Compound & Theory & Remark & Result \\
\hline
Si$_{2}$N$_{2}$O(110) [Cmc2$_{1}$] covered by HfO$_{2}$(001) [P4$_{2}$/nmc] & r²SCAN+rVV10 & - & work of separation (WoS) 2.82 J/m²; shortest distance across the interface 1.66 angstrom; potential step due to the interface dipole -0.148 eV \\
Pnma PtSi(101) on P63/mmc InSe(0001) & r²SCAN+rVV10 & this method failed a lab check: work of separation & work of separation (WoS) 0.432 J/m² \\
TiC(100) [Fm$\bar{3}$m] covered by Cu$_{6}$Sn$_{5}$(110) [C2/c] & r²SCAN+rVV10 & - & work of separation (WoS) 1.95 J/m²; shortest distance across the interface 1.92 angstrom; work function of Cu$_{6}$Sn$_{5}$ minus that of TiC -0.153 eV \\
R-3m PtCoO2(11-20) on Cmcm Zr3AlN(001) & r²SCAN+rVV10 & - & work of separation (WoS) 4.32 J/m²; shortest distance across the interface 2.08 angstrom; work function of PtCoO$_{2}$ minus that of Zr$_{3}$AlN 1.30 eV \\